DFT results

Formula  Space group  Theory  Remark  Mixing energy relative to CdAt$_{2}$ and ZnAt$_{2}$ in the P$\bar{3}$m1 structure [meV per atom]
ZnCdAt$_{4}$  No. 10  SOGGA11  doubtful: it includes the strain energy of another functional's geometry  8.764